PET-OMat-S (machine-learned potential) run on In5AlAs4Sb2 (P1), Bi substituting for Sb (next to 1 Al and 3 In), 1 in 4 finished: energy of substitution = 0.44 eV
PET-OMat-S (machine-learned potential) run on RbCsTe3 (Cc), antimony-for-tellurium substitution (SbTe) (5-fold site), substitution level 1/18 finished: energy of substitution = 0.49 eV
r²SCAN run on PtRh7 (Fm-3m), zinc-for-platinum substitution (ZnPt), substitution level 1/4 finished: energy of substitution = -0.36 eV
r2SCAN+D3(BJ) run on Ga7InP5As3 (Pm), tin-for-gallium substitution (SnGa) (site 2 of 7), substitution level 1/28 (remark: doubtful) finished: energy of substitution = 1.80 eV